Crystal & Case & Theory & Remark & Result \\
\hline
CH3NH* fragmentation step giving CH3* + NH* on an Mo(110) slab & - & RPBE//rev-vdW-DF2 & not checked against measurements & reaction energy with each species adsorbed separately -1.13 eV \\
bare tungsten(110) & reaction MoO2Cl2 → MoO2Cl2* (between the inhibitors) at a full inhibitor layer of pyridine (bound by pyridine → C5H4N* + ½ H2; 4.7 per nm²), 1.48 nm² supercell & optB88-vdW//r²SCAN+rVV10 & not checked against measurements; the inhibitors move aside, over an unknown barrier & reaction energy to the adsorbed products, relative to the separated reactants -0.91 eV \\